r2SCAN+rVV10 run on a shorted capacitor of wurtzite Zn0.67Mg0.33O (0001) between Ir-ended IrAl(001) electrodes, 8 cation planes thick, ordered alloy with zigzag chains of the rarer cation, CsCl-type IrAl strained to fit the film, abrupt single-domain model (remark: the same calculation in HSE06 missed its lab check; the electrode is strained by up to 6.2%; a band edge is near the Fermi level in r2SCAN+rVV10, so carriers may spill into the film) finished: n-type Schottky barrier with polarisation pointing away from the interface = 0.00 eV, electron Schottky barrier height with polarization pointing toward the interface = 0.76 eV, hole injection barrier at the electrode from which the polarization points away = 2.13 eV, p-type Schottky barrier with polarisation pointing towards the interface = 1.38 eV
r²SCAN run on amorphous In-Ga-Zn oxide (In:Ga:Zn = 4:2:3), O atom (bonded to 2 In and 1 Zn; 3.05 Å from the defect) at an O vacancy (charge +2; the missing O was bonded to 4 In; nearest metals In at 2.3 Å, In at 2.5 Å, In at 2.6 Å, Zn at 3.2 Å and In at 3.4 Å) (remark: such values missed their lab check; a learned potential made the glass) finished: C_Q(¹⁷O) = -4.26 MHz, electric field gradient asymmetry parameter = 0.70
harmonic transition-state theory on optB88-vdW//rev-vdW-DF2 run on the reaction Al(CH3CH(CH2)CH3)2(iPr-amd)* → Al(CH3CH(CH2)CH3)2* + iPr-amd* on Al/Cu-terminated θ-CuAl2(101), iPr-amd: N,N'-diisopropylacetamidinate (remark: the same calculation in rev-vdW-DF2 missed its lab check on barriers; the surface itself rearranges) finished: log10(k_f/s⁻¹) at 200 °C = 9.2, log10(k_f/s⁻¹) at 300 °C = 9.9, log10(k_f/s⁻¹) at 400 °C = 10.5, lg(k_rev/s⁻¹) at 300 °C, site-normalised, unit coverages = 6.6, log10 of the reaction probability per gas-surface collision at 300 °C = 0.0
r²SCAN run on ZB InP, Mg–P defect pair (Mg_In–P_In), charge 0, C1 symmetry, local vibrational mode: the 10th highest of 12 found about its light atoms, in a phonon gap (remark: its lab check passed, but had no case like this; further local modes may be missing) finished: harmonic vibrational wavenumber = 202 cm⁻¹, harmonic mode frequency ω (defect Mg as ²⁶Mg instead of ²⁴Mg) = 200 cm⁻¹
HSE run on Al7BN8 in Cm, no. 8, interstitial Ru (Ru_i), ordered alloy (remark: a lower state may be missing; this method missed its lab check) finished: maximum stable charge state = 3 e
GGA-PBEsol run on Ti-doped t-Hf0.25Zr0.75O2 (P42/nmc, 3.12% Ti on cation sites), zero stress, one Zr24Hf7TiO64 special quasirandom structure (SQS) (remark: not checked against measurements) finished: calculated electronic band gap (counting any defect levels) = 3.51 eV
GGA-PBEsol run on perovskite CaTiO3 with 1 In_Ti and 1 Ta_Ti substitutions in 8 formula units, lowest-energy configuration found, zero stress, space group P1, pseudocubic axes a ≤ b ≤ c, single-domain response at 0 K and constant strain (remark: the same calculation in r2SCAN+rVV10 missed its lab check; the cell is polar, so this may be a frozen ferroelectric's response; r2SCAN+rVV10 overestimates undoped CaTiO3's permittivity) finished: effective dielectric constant along the a axis over a ±1 MV/cm field range = 139, induced dipole moment per unit volume along a at 1 MV/cm (stiffer bias polarity) = 9.09 μC cm⁻², W_st (1 MV/cm, E ∥ a, stiffer sense) = 3.98 J/cm³, electric-field-induced polarisation at 1 MV/cm along the softer of the ±a directions = 15.40 μC cm⁻², energy storage density at 1 MV/cm along the a axis, in the softer sense = 6.12 J/cm³
harmonic transition-state theory on optB88-vdW//rev-vdW-DF2 run on decomposition of surface-bound SiH4 to surface-bound SiH3 and H on Si-terminated PtSi(011) (b < a < c) bearing an Si precoverage of 15.8 per nm², surface cell area 1.58 nm² (remark: the same calculation in rev-vdW-DF2 missed its lab check on clean surfaces' barriers; the surface itself rearranges; the layer rearranges into a lower form than its reference; an adsorbed state may be short-lived; the search may have missed a lower arrangement of the layer) finished: lg(k_rev/s⁻¹) at 300 °C, site-normalised, unit coverages = -5.0
rev-vdW-DF2 run on Mo(CH3C(CH2)(CH3)N)((CH3)3CN)(N(CH3)2)2 adsorbed on Mo/Si-terminated tetragonal MoSi2(110) finished: closest N(ads)–Mo(surf) contact = 2.19 Å, intra-adsorbate C–H bond length = 1.16 Å, longest C-C bond length in the adsorbate = 1.55 Å, longest Mo-N bond length in the adsorbate = 2.35 Å, longest C-N bond length in the adsorbate = 1.50 Å
rev-vdW-DF2 run on solid Fe(C11H5F6N3)(hfac)2 (C11H5F6N3 has SMILES FC(F)(F)c1cc(C(F)(F)F)nc(-c2ccccn2)n1), crystal of discrete molecules packed in P21/c, 4 f.u. in the primitive cell finished: density = 1.971 g cm⁻³, unique-axis cell parameter = 16.174 Å
rev-vdW-DF2 run on single Mg adatom on bare CoSi2(111), ending in a Si-Co-Si trilayer (remark: the same calculation in r2SCAN+rVV10 missed its lab check on barriers) finished: E_a for hopping along the fast-diffusion direction = 0.622 eV
r2SCAN ΔSCF on r2SCAN+rVV10 geometries run on low-cristobalite SiO2 (101) facet terminated by single silanols at 4.9/nm², O atom (in C9H24N3O3Zr; bonded to O and C; accepting 2 H bonds from O) of the adsorbed product of the step O-Zr(NEtMe)3* + O3 → O-Zr(NEtMe)2(NMeCHMe-OOOH)* (earlier: Zr(NEtMe)4 binds at O-H and loses NEtMe as HNEtMe), surface coverage 0.61 nm⁻² (remark: its lab check passed, but had no case like this; the product may have lower forms; less sure, as electrons probably drifted into a level that the hole pulls down) finished: BE(O 1s) relative to E_vac of the surface prior to adsorption (single-line experimental calibration) = 538.42 eV, O 1s CLS relative to the substrate component = 0.45 eV, relaxation contribution to the O 1s chemical shift with respect to the substrate peak = -1.21 eV
DD-PBE0 on HSE06 geometries run on monoclinic ZrO2, Pt-on-Zr substitution (Pt_Zr), charge -1, spin 1/2, about C1 symmetry, nucleus: Pt with 6 O at 1.98 to 2.29 Å, part of the defect and with the most spin (remark: transition-metal guests' couplings missed their lab check; this charge is never the stable one; much of the isotropic part may be the PAW potential's error; the orbital term is left out, and may be large) finished: A_iso(¹⁹⁵Pt) = 351 MHz
RPBE ΔSCF on r2SCAN+rVV10 geometries run on clean Pt(111), Cl atom (bonded to 3 Pt of the surface) of the adsorbed product of the step WCl5 → WCl4* + Cl*, surface coverage 0.94 nm⁻² (remark: its lab check passed, but had no case like this; the program warned about the relaxation's electronic state; the product may have lower forms) finished: Cl 2p3/2 core-level binding energy relative to E_F (calibrated against one experimental peak) = 198.50 eV
RPBE//rev-vdW-DF2 run on the reaction AlI3* → AlI2* + I* on Al-terminated Al3Ti(110) precovered with 8.6 Br per nm², 1.4 nm² cell (remark: the layer has a lower arrangement that the search missed; the surface itself rearranges; counts from the reactant's rearranged layer; the top may be too high, as its layer is in a higher form than the reactant's; may include a further rebuilding of the surface) finished: apparent activation barrier, referenced to the gas-phase reactant = 1.98 eV
CCSD(T)//ωB97X-D3(BJ) run on gas-phase proton-transfer reaction RuO(OH)2F2 + H2O → RuO(OH)3F + HF (remark: the same calculation in ωB97M-V missed its lab check on transition metals' reaction enthalpies) finished: enthalpy change of the reaction at 298 K = -26.0 kJ mol⁻¹
HSE run on near-interfacial nitrogen vacancy in the Al2SiO5/GaN(0001) system, d = 0.8 Å from interface 2 into GaN, (000-1) N-face of GaN abutting Al2SiO5, NN: 3 Ga + 1 Si (remark: one site in one model; one charge is only metastable; not converged with the cell's size; this method missed its lab check) finished: E_t − E_v (-2/-3), GaN = 4.46 eV, distance below the GaN CBM of the Fermi level at which charge states -2 and -3 have equal formation energy = -1.25 eV, (-2/-3) charge transition level above the a-Al2SiO5 VBM = 5.41 eV, thermodynamic transition level (-2/-3), energy below the conduction band minimum of amorphous Al2SiO5 = 0.31 eV
LAK with a full core hole on r2SCAN geometries run on amorphous In-Ga-Zn-O (In:Ga:Zn = 2:3:1), O atom (of a hydroxyl; neighbours Ga at 1.96 Å (which has 5 O), Ga at 2.09 Å (5 O), In at 2.19 Å (6 O); H at 0.989 Å; 0.99 Å from the defect) at interstitial H (charge +1; as a hydroxyl; nearest metals Ga at 2.6 Å, Ga at 2.6 Å, In at 2.7 Å, Zn at 2.8 Å and Ga at 2.8 Å), 1 eV broadening, energies calibrated against the measured ZnO peak (remark: not checked against measurements; a learned potential made the glass; includes a lasting rearrangement of the glass) finished: oxygen K-edge photoabsorption cross section at peak 1 of 3 = 0.97 Mb, O K-edge XAS peak cross-section (peak 2 of 3) = 1.01 Mb, oxygen K-edge X-ray absorption cross section at peak 3 of 3 = 1.08 Mb
RPBE-D3//r2SCAN+rVV10 run on acetic acid adsorbed on bare rutile GeO2(110), coverage 0.93 per nm², intact (remark: depends on the slab's thickness; at best metastable, as a reacted form is lower in r2SCAN+rVV10) finished: binding energy to the surface (negative if bound) = -1.09 eV
HSE run on tetragonal TiSrO3 in I4/mcm, no. 140, Co-on-Ti substitution (Co_Ti), charge +1, spin 1, about C1 symmetry, nucleus: O with 1 Co at 1.85 Å, 1 Ti at 2.14 Å and 4 Sr at 2.69 to 2.76 Å, 1.85 Å from the atom with the most spin (remark: a lower, rearranged state exists; some of the distortion may be the host's own) finished: p-orbital spin population in the atom's PAW sphere = -0.119 electrons
r2SCAN with half a core hole run on amorphous GaZnO_x (Ga/Zn = 5/1), O atom (neighbours Ga at 1.83 Å (which has 4 O), Ga at 1.93 Å (4 O), Ga at 2.13 Å (5 O), Zn at 2.24 Å (4 O)), defect-free, melt-quenched sample 1, broadened by 1 eV, energy scale aligned to the experimental peak of ZnO (remark: such values missed their lab check; a learned potential made the glass) finished: O K-edge onset energy (σ = 0.25 Mb) = 532.97 eV, intensity-weighted mean energy of the O K-edge absorption (528–548 eV) = 539.15 eV, O K-edge NEXAFS peak position (1st of 3) = 535.1 eV, energy of the 2nd of 3 peaks in the O K-edge XANES = 541.1 eV, O K-edge XAS peak energy E_peak (3rd of 3) = 544.1 eV
r2SCAN+rVV10//rev-vdW-DF2 run on CH3NH2 on Si/Ti-terminated Ti5Si3(0001) (remark: the same calculation in rev-vdW-DF2 missed its lab check on binding energies; run without spin, with rev-vdW-DF2's change with spin added; the program warned about an electronic state) finished: G_ads (harmonic), 10 Pa, 200 °C = -0.28 eV, G_ads (harmonic), 10 Pa, 300 °C = -0.04 eV, G_ads (harmonic), 10 Pa, 400 °C = 0.20 eV
PBEsol (partly with r2SCAN force constants) + T-matrix run on zinc-blende SiC, Ga-on-C substitution (Ga_C), +1 charge state with 2 unpaired e⁻ (remark: not checked against measurements; the defect's scattering is probably a little low; a charged defect's resonance can depend on the cell's size; leaves out scattering by the defect's spin or reorientation; rough, as its electronic state depends on the k-points; sensitive to a small gap between the defect's levels) finished: lowest phonon scattering resonance frequency (sharp or broad) from phase-shift analysis = 3.8 THz
PBEsol + harmonic transition-state theory on rescaled r2SCAN geometries and vibrations run on Ta2AlC in P63/mmc, Cl migration by the interstitial mechanism, in the fastest direction, within the (001) plane, under 1 bar each of HCl and H2, as if the solution stayed dilute and no compound formed (remark: not checked against measurements) finished: log₁₀[Φ/(atoms m⁻¹ s⁻¹)] at 100 °C = -50.9, log₁₀[Φ/(atoms m⁻¹ s⁻¹)] at 400 °C = -20.5, log₁₀[Φ/(atoms m⁻¹ s⁻¹)] at 800 °C = -6.4